Calculated properties

* Ba4FeO5 (Pmmm, orthorhombic): HSE06 mean atomic volume 19.0 Å^3/atom
* thoreaulite (SnTa2O6): PBE net magnetization 0.00 μB/atom
* Fe5B (Cmcm, orthorhombic): a learned potential, on a structure that the potential relaxed and DFT didn't MLIP-relaxed volume (no DFT relaxation) 10.43 Å^3/atom, MLIP formation energy (MLIP-relaxed structure, no DFT relaxation) -0.074 eV atom⁻¹, energy relative to competing phases from a machine-learning potential, on a geometry optimized with the potential but not with DFT 42 meV/atom
* Tl2PbCdSe4 (P3m1, trigonal): r²SCAN+rVV10 ρ_calc 7.14 g/cm3, energy relative to the most stable decomposition products 105 meV/atom, atomisation energy per atom 2.92 eV atom⁻¹, total DOS at the Fermi energy 0.04 per eV per atom
* Rb2SiTe3 (C2/m, monoclinic): r2SCAN formation energy from the elements -0.81 eV atom⁻¹
* Li9SbAs2 (Immm, orthorhombic): HSE06 mean atomic volume 15.2 Å^3/atom
* Cs2Mn3Te4 (C222, orthorhombic): r²SCAN+rVV10 net magnetization 0.56 μB/atom
* K2CoFeO4 (I-4): r²SCAN+U maximum on-site magnetic moment 3.65 μB, saturation magnetization 0.10 T, energetic preference for ferromagnetism over the lowest-lying alternative ordering -312 meV per magnetic atom